Calculated properties

B3LYP-D4/C-PCM with no outer waters gives aqueous [Mo(C2H4NO2)(OH)3(H2O)] (distorted octahedral, triplet, ligand bound by 1 amine N and 1 carboxyl O; ligand, in any protonation state: glycinate) a Mo–O(carboxyl) bond length of 2.073 angstrom, a Mo-N(amino) bond length of 2.282 angstrom, a d_min(Mo–OH) of 1.925 angstrom, a maximum Mo–OH bond distance of 1.988 angstrom and a Mo–O_w bond distance of 2.238 angstrom.